Calculations on Sc$_3$Hf$_5$P$_8$ (R$\bar{3}$m) with MN15-L yield a density of states within about 0.4 eV of the Fermi level of 0.320 states/eV per atom. With r2SCAN meta-GGA, we obtain for HfFePd$_6$ (P6$_3$/mmc) a density of states within about 0.4 eV of the Fermi level of 0.448 states/eV per atom, a spin polarisation near the Fermi level of -23.83 % and a largest spin moment on one atom of 3.666 μB. With rVV10, we obtain for an atomically thin sheet of ScCl (R$\bar{3}$m) (3-layer-thick film) a density of states within about 0.2 eV of the Fermi level of 1.845 states/eV per atom. With r²SCAN+D3(BJ), we obtain for an atomically thin sheet of In$_6$TeS$_3$Se$_2$ (Cm) (2-layer-thick film) a cleavage energy of 0.26 J/m2.